First-principles data

[LDA] D03 Fe3Ga (Fm-3m), Ga-site Pb, 1 of 8 replaced: average DOS within approximately ±0.4 eV of the Fermi level = 1.073 states/eV per atom, electron spin polarization in an energy window around EF = -29.36 %, largest atomic spin magnetic moment = 2.434 μ_B
[PBEsol] Zr2C (zirconium carbide) (P-3m1), Zr-site Ti, 25% Ti-doped: average DOS within approximately ±0.4 eV of the Fermi level = 0.853 states/eV per atom
[PBEsol] intermetallic Mg4Pd3In (P4/mmm): average DOS within approximately ±0.4 eV of the Fermi level = 0.342 states/eV per atom
[r2SCAN] MgLa2Pd3As4 (magnesium lanthanum palladium arsenide) (C222), Pd-site Ag (4-fold site), 1 of 9 replaced: average DOS within approximately ±0.4 eV of the Fermi level = 0.285 states/eV per atom
[HISS] Sc2Si3 (Fdd2), Ta substituting for Sc, 1 in 12: average DOS within approximately ±0.4 eV of the Fermi level = 0.271 states/eV per atom
[r2SCAN] intermetallic BaZn5 (Cmcm), Ba-site Ca, 1 of 4 replaced: average DOS within approximately ±0.4 eV of the Fermi level = 0.368 states/eV per atom
[r²SCAN+SOC] VHf2TaC4 (vanadium hafnium tantalum carbide) (R-3m): average DOS within approximately ±0.4 eV of the Fermi level = 0.322 states/eV per atom
[AM05] rock-salt TiN (Fm-3m), Ti-site Sb, 1 of 27 replaced: average DOS within approximately ±0.4 eV of the Fermi level = 0.402 states/eV per atom
[rVV10] intermetallic Ti6Pt7Al16 (Fm-3m), Al-site Si (13-fold site), 1 of 16 replaced: average DOS within approximately ±0.4 eV of the Fermi level = 0.341 states/eV per atom
[HISS] NiSnSb (nickel tin antimonide) (R-3m): average DOS within approximately ±0.4 eV of the Fermi level = 0.359 states/eV per atom
[r2SCAN] intermetallic BaMg6Ga4 (P-6m2), neutral missing Ga atom (8-fold site), 33-atom simulation cell: average DOS within approximately ±0.4 eV of the Fermi level = 0.312 states/eV per atom
[PBEsol] V2CrGaO6 (vanadium chromium gallium oxide) (R3), neutral vanadium antisite on the Cr site, 40-atom simulation cell (remark: doubtful: the moment doesn't fit the electron count, so bands are partly filled on this k-mesh): average DOS within approximately ±0.4 eV of the Fermi level = 0.532 states/eV per atom, electron spin polarization in an energy window around EF = 67.41 %, cell spin magnetic moment = 3.198 μ_B, largest atomic spin magnetic moment = 2.146 μ_B
[r2SCAN] intermetallic NbAu2 (P6/mmm), Au-site Mg, 1 of 18 replaced: average DOS within approximately ±0.4 eV of the Fermi level = 0.428 states/eV per atom
[PBEsol] intermetallic Ta11W (Cmmm): average DOS within approximately ±0.4 eV of the Fermi level = 1.210 states/eV per atom, modulus of rigidity (Hill average) = 75.17 GPa, VRH-averaged elastic modulus E = 202.0 GPa, νH = 0.343, polycrystalline longitudinal sound velocity = 4.279 km/s, speed of sound (shear waves, polycrystal) = 2.090 km/s
[AM05] Nb3WC4 (niobium tungsten carbide) (R-3m), W-site Ta, 1 of 4 replaced: average DOS within approximately ±0.4 eV of the Fermi level = 0.374 states/eV per atom
[PBEsol] intermetallic VPtGa (Cmcm): average DOS within approximately ±0.4 eV of the Fermi level = 0.877 states/eV per atom, largest atomic spin magnetic moment = 1.253 μ_B
[SOGGA] B2 CoAl: average DOS within approximately ±0.4 eV of the Fermi level = 0.499 states/eV per atom
[TASK] La2Pt2Pd4B (lanthanum platinum palladium boride) (I4/mmm), Pt-site Zn, 1 of 8 replaced: average DOS within approximately ±0.4 eV of the Fermi level = 0.309 states/eV per atom
[r²SCAN+SOC] Pt2B (platinum boride) (P63/mmc), Pt-site Ta, 1 of 16 replaced: average DOS within approximately ±0.4 eV of the Fermi level = 0.467 states/eV per atom
[WC] Ti2Ag (I4/mmm), Pb substituting for Ag, 1 in 9: average DOS within approximately ±0.4 eV of the Fermi level = 0.892 states/eV per atom
[HSE06] YRh2GaSi (yttrium rhodium gallium silicide) (P4/nmm): average DOS within approximately ±0.4 eV of the Fermi level = 0.452 states/eV per atom
[rVV10] HfZrTa2Te8 (P-3m1), neutral Te interstitial, 36-atom cell (remark: doubtful: the cells may differ in a second way, such as a distortion that only some of them made, so their differences needn't come from the stated change): average DOS within approximately ±0.4 eV of the Fermi level = 0.471 states/eV per atom
[r2SCAN] Hf3PTe3 (P21/m), I substituting for Te (4-fold site), 1 in 12: average DOS within approximately ±0.4 eV of the Fermi level = 0.353 states/eV per atom
[rVV10] Hf5S3Se5Te2 (P3m1): average DOS within approximately ±0.4 eV of the Fermi level = 0.249 states/eV per atom
[BEEF-vdW] PtNi2Cu3Al6 (I4mm): average DOS within approximately ±0.4 eV of the Fermi level = 0.266 states/eV per atom
[r2SCAN] intermetallic CaFeSn3 (I4mm), neutral missing Fe atom, 25-atom simulation cell: average DOS within approximately ±0.4 eV of the Fermi level = 0.593 states/eV per atom, electron spin polarization in an energy window around EF = -37.79 %, cell spin magnetic moment = 7.457 μ_B, largest atomic spin magnetic moment = 2.386 μ_B
[OFR2] Co8Fe4SiGe3 (Pm-3m): average DOS within approximately ±0.4 eV of the Fermi level = 0.851 states/eV per atom, electron spin polarization in an energy window around EF = -57.87 %, largest atomic spin magnetic moment = 2.939 μ_B
[LDA] UFeGe (uranium iron germanide) (P21/m): average DOS within approximately ±0.4 eV of the Fermi level = 1.525 states/eV per atom, electron spin polarization in an energy window around EF = 22.24 %, largest atomic spin magnetic moment = 0.978 μ_B
[PBEsol] Co2ZrSi2 (cobalt zirconium silicide) (I4/mmm), Zr-site Mn, 1 of 5 replaced: average DOS within approximately ±0.4 eV of the Fermi level = 0.556 states/eV per atom, electron spin polarization in an energy window around EF = -1.48 %, cell spin magnetic moment = 3.903 μ_B, largest atomic spin magnetic moment = 3.704 μ_B
[SOGGA11] Zr2Cu2GeSiAs2 (P-4m2), neutral missing Zr atom, 32-atom simulation cell: average DOS within approximately ±0.4 eV of the Fermi level = 0.298 states/eV per atom
[LDA] MoP2 (Cmc21), As substituting for P (5-fold site), 6.25% As: average DOS within approximately ±0.4 eV of the Fermi level = 0.188 states/eV per atom
[PBEsol] Zr5C4N (Immm), neutral N antisite on the C site (site 1 of 2), 30-atom simulation cell: average DOS within approximately ±0.4 eV of the Fermi level = 0.187 states/eV per atom